[r²SCAN0] CrI3 in P-31m, neutral H interstitial, 24-atom cell: total magnetic moment per cell = 19 μB, largest atomic spin magnetic moment = 3.537 μB
[rVV10] Pt5S3Se5Te2 in P3m1, O substituting for S (O(S)) (site 3 of 3), 1 in 9: N(E) within ~0.4 eV of EF = 0.314 states/eV per atom